First-principles data

We ran r2SCAN+rVV10//rev-vdW-DF2 on the reaction Ti(CH3)Cl3(g) + 21/2 SiH2Cl2(g) → TiSi2(s) + SiCl3CH3(g) + 6 SiHCl3(g) + 3/2 SiCl2(g) + 15/2 H2(g) (remark: this method missed its lab check, putting depositions too far uphill) and found that its electronic reaction energy is 1.01 eV, its reaction free energy with each gas at 1 bar (200 °C) is -1.16 eV, its reaction free energy with each gas at 1 bar (300 °C) is -1.54 eV and its reaction free energy with each gas at 1 bar (400 °C) is -1.94 eV.

We ran RPBE//rev-vdW-DF2 on the reaction MoOCl4(g) + 5 SiH4(g) → MoSi2(s) + 2 SiCl2(g) + SiO(g) + 10 H2(g) (remark: this method missed its lab check, putting depositions too far uphill) and found that its electronic reaction energy is 0.47 eV, its reaction free energy with each gas at 1 bar (200 °C) is -3.92 eV, its reaction free energy with each gas at 1 bar (300 °C) is -4.74 eV and its reaction free energy with each gas at 1 bar (400 °C) is -5.59 eV.

When the reaction of RuO4 vapor with 4 equiv of SiH4 gas yielding solid ruthenium and 4 equiv of SiH3OH gas is calculated with r2SCAN+rVV10//rev-vdW-DF2 (remark: this method missed its lab check, putting depositions too far uphill), the electronic reaction energy is -9.89 eV, the reaction free energy with each gas at 1 bar (200 °C) is -9.23 eV, the reaction free energy with each gas at 1 bar (300 °C) is -9.19 eV and the reaction free energy with each gas at 1 bar (400 °C) is -9.15 eV.

When the reaction Mo(acac)3(g) + 0.4688 AlH3(N(CH3)3)(g) → Mo(s) + 0.4688 AlH3(g) + 51/16 CH2CCHCCH(g) + 0.4688 HCN(g) + 6 H2O(g) (acac: acetylacetonate) is calculated with r2SCAN+rVV10//rev-vdW-DF2 (remark: this method missed its lab check, putting depositions too far uphill), the electronic reaction energy is 16.83 eV, the reaction free energy with each gas at 1 bar (200 °C) is 8.95 eV, the reaction free energy with each gas at 1 bar (300 °C) is 7.47 eV and the reaction free energy with each gas at 1 bar (400 °C) is 5.99 eV.

We ran r2SCAN+rVV10//rev-vdW-DF2 on the reaction Rh(EtCp)(CO)2(g) + 2 N2O(g) → Rh(s) + cyclo[C(CHCH3)CHCHCHCH](g) + 2 CO2(g) + 1/2 H2(g) + 2 N2(g) (remark: this method missed its lab check, putting depositions too far uphill) and found that its electronic reaction energy is -4.49 eV, its reaction free energy with each gas at 1 bar (200 °C) is -6.32 eV, its reaction free energy with each gas at 1 bar (300 °C) is -6.65 eV and its reaction free energy with each gas at 1 bar (400 °C) is -6.99 eV.

We ran rev-vdW-DF2 on the reaction Ir(EtCp)(cod)(g) + 9/2 CH3CH2OH(g) → Ir(s) + 9/2 CH3CHO(g) + 15/2 C2H4(g) (cod: 1,5-cyclooctadiene) (remark: this method missed its lab check, putting depositions too far uphill) and found that its electronic reaction energy is 6.23 eV, its reaction free energy with each gas at 1 bar (200 °C) is -0.21 eV, its reaction free energy with each gas at 1 bar (300 °C) is -1.37 eV and its reaction free energy with each gas at 1 bar (400 °C) is -2.52 eV.

When the reaction 2 Ni(iPr-dad)2(g) + 1/2 Si2Cl6(g) → Ni2Si(s) + 4 CH3CHCH2(g) + 4 CH3CN(g) + 4 C2H2(g) + 4 HCN(g) + 13/2 H2(g) + 3 HCl(g) (iPr-dad: 1,4-diisopropyl-1,4-diazabutadiene) is calculated with rev-vdW-DF2 (remark: this method missed its lab check, putting depositions too far uphill), the electronic reaction energy is 24.85 eV, the reaction free energy with each gas at 1 bar (200 °C) is 4.33 eV, the reaction free energy with each gas at 1 bar (300 °C) is 0.69 eV and the reaction free energy with each gas at 1 bar (400 °C) is -2.95 eV.

When the reaction 2 Ru(dmbd)(CO)3(g) + 3/2 Si2H6(g) → Ru2Si3(s) + 6 C2H2(g) + 6 CO(g) + 17/2 H2(g) (dmbd: 2,3-dimethylbutadiene) is calculated with r2SCAN+rVV10//rev-vdW-DF2 (remark: this method missed its lab check, putting depositions too far uphill), the electronic reaction energy is 18.72 eV, the reaction free energy with each gas at 1 bar (200 °C) is 5.78 eV, the reaction free energy with each gas at 1 bar (300 °C) is 3.47 eV and the reaction free energy with each gas at 1 bar (400 °C) is 1.15 eV.

When the reaction Co(EtCp)2(g) + 2 SiH2Cl2(g) → CoSi2(s) + 2 cyclo[C(CHCH3)CHCHCHCH](g) + H2(g) + 4 HCl(g) is calculated with optB88-vdW//rev-vdW-DF2 (remark: this method missed its lab check, putting depositions too far uphill), the electronic reaction energy is 3.76 eV, the reaction free energy with each gas at 1 bar (200 °C) is 0.85 eV, the reaction free energy with each gas at 1 bar (300 °C) is 0.32 eV and the reaction free energy with each gas at 1 bar (400 °C) is -0.21 eV.

We ran RPBE//rev-vdW-DF2 on the reaction Ta((CH3)3CN)(N(CH3)2)3(g) + 6 Al(C2H5)3(g) → Al3Ta(s) + 3 Al(N(CH3)2)(C2H5)2(g) + (CH3)3CNH2(g) + 12 C2H4(g) + 5 H2(g) (remark: this method missed its lab check, putting depositions too far uphill) and found that its electronic reaction energy is 7.50 eV, its reaction free energy with each gas at 1 bar (200 °C) is -2.47 eV, its reaction free energy with each gas at 1 bar (300 °C) is -4.25 eV and its reaction free energy with each gas at 1 bar (400 °C) is -6.01 eV.

When the reaction 16/3 RuAl(s) + [RuCl2(CO)3]2(g) → 2 Al2O3(s) + 4/3 AlCl3(s) + 22/3 Ru(s) + 6 C(s) is calculated with RPBE//rev-vdW-DF2 (remark: this method missed its lab check, putting depositions too far uphill), the electronic reaction energy is -14.06 eV, the reaction free energy with each gas at 1 bar (200 °C) is -11.54 eV, the reaction free energy with each gas at 1 bar (300 °C) is -11.04 eV and the reaction free energy with each gas at 1 bar (400 °C) is -10.51 eV.

We ran rev-vdW-DF2 on the reaction TaBr5(g) + 2 SiCl4(g) + 13/2 H2(g) → TaSi2(s) + 5 HBr(g) + 8 HCl(g) (remark: this method missed its lab check, putting depositions too far uphill) and found that its electronic reaction energy is 8.44 eV, its reaction free energy with each gas at 1 bar (200 °C) is 5.71 eV, its reaction free energy with each gas at 1 bar (300 °C) is 5.15 eV and its reaction free energy with each gas at 1 bar (400 °C) is 4.60 eV.

We ran rev-vdW-DF2 on the reaction 3 Pt(CH2CHCH2)2(g) + SiH2Cl2(g) → Pt3Si(s) + 3 CH3CHCH2(g) + 3/2 C2H4(g) + 3 C2H2(g) + 2 HCl(g) (remark: this method missed its lab check, putting depositions too far uphill) and found that its electronic reaction energy is 2.14 eV, its reaction free energy with each gas at 1 bar (200 °C) is -2.48 eV, its reaction free energy with each gas at 1 bar (300 °C) is -3.37 eV and its reaction free energy with each gas at 1 bar (400 °C) is -4.25 eV.

When the reaction Ru(cymene)(tmm)(g) → Ru(s) + 9 C(s) + 5 CH4(g) (cymene: p-cymene, tmm: trimethylenemethane) is calculated with rev-vdW-DF2 (remark: this method missed its lab check, putting depositions too far uphill), the electronic reaction energy is -5.51 eV, the reaction free energy with each gas at 1 bar (200 °C) is -8.14 eV, the reaction free energy with each gas at 1 bar (300 °C) is -8.62 eV and the reaction free energy with each gas at 1 bar (400 °C) is -9.08 eV.

When the reaction Ir(acac)(CO)2(g) + 4 Al(CH3)3(g) → IrAl3(s) + AlH2(acac)(g) + 4 C2H2(g) + 2 CO(g) + 5 H2(g) + 4 CH4(g) (acac: acetylacetonate) is calculated with r2SCAN+rVV10//rev-vdW-DF2 (remark: this method missed its lab check, putting depositions too far uphill), the electronic reaction energy is 8.09 eV, the reaction free energy with each gas at 1 bar (200 °C) is 1.00 eV, the reaction free energy with each gas at 1 bar (300 °C) is -0.21 eV and the reaction free energy with each gas at 1 bar (400 °C) is -1.41 eV.

We ran optB88-vdW//rev-vdW-DF2 on the reaction Ru(acac)2(CO)2(g) + 6 Al(C2H5)3(g) → RuAl6(s) + 2 CH3CCC(CH3)O(g) + 11 C2H4(g) + 7 C2H6(g) + 2 CO(g) + H2(g) + 2 H2O(g) (acac: acetylacetonate) (remark: this method missed its lab check, putting depositions too far uphill) and found that its electronic reaction energy is 9.09 eV, its reaction free energy with each gas at 1 bar (200 °C) is -3.71 eV, its reaction free energy with each gas at 1 bar (300 °C) is -6.15 eV and its reaction free energy with each gas at 1 bar (400 °C) is -8.54 eV.

We ran rev-vdW-DF2 on the reaction Pt(CH3)2(cod)(g) + SiH4(g) → PtSi(s) + 2 CH2CHCCH(g) + 4 H2(g) + 2 CH3(g) (cod: 1,5-cyclooctadiene) (remark: this method missed its lab check, putting depositions too far uphill) and found that its electronic reaction energy is 7.30 eV, its reaction free energy with each gas at 1 bar (200 °C) is 1.86 eV, its reaction free energy with each gas at 1 bar (300 °C) is 0.91 eV and its reaction free energy with each gas at 1 bar (400 °C) is -0.04 eV.

When the reaction Ni(tmeda)Cl2(g) + 2 SiH3CH3(g) → NiSi2(s) + tmeda(g) + C2H2(g) + 4 H2(g) + 2 HCl(g) (tmeda: tetramethylethylenediamine) is calculated with rev-vdW-DF2 (remark: this method missed its lab check, putting depositions too far uphill), the electronic reaction energy is 3.23 eV, the reaction free energy with each gas at 1 bar (200 °C) is -0.40 eV, the reaction free energy with each gas at 1 bar (300 °C) is -1.03 eV and the reaction free energy with each gas at 1 bar (400 °C) is -1.66 eV.

When the reaction Nb(CH3)3Cl2(g) + 6 SiH2I2(g) → NbSi2(s) + 3 SiI4(g) + SiCl2(g) + 9/2 H2(g) + 3 CH4(g) is calculated with RPBE//rev-vdW-DF2 (remark: this method missed its lab check, putting depositions too far uphill), the electronic reaction energy is -2.74 eV, the reaction free energy with each gas at 1 bar (200 °C) is -4.44 eV, the reaction free energy with each gas at 1 bar (300 °C) is -4.80 eV and the reaction free energy with each gas at 1 bar (400 °C) is -5.16 eV.

When the reaction Ru(EtCp)2(g) + SiHCl3(g) → RuSi(s) + 2 cyclo[C(CHCH3)CHCHCHCH](g) + 3 HCl(g) is calculated with r2SCAN+rVV10//rev-vdW-DF2 (remark: this method missed its lab check, putting depositions too far uphill), the electronic reaction energy is 3.87 eV, the reaction free energy with each gas at 1 bar (200 °C) is 1.26 eV, the reaction free energy with each gas at 1 bar (300 °C) is 0.79 eV and the reaction free energy with each gas at 1 bar (400 °C) is 0.31 eV.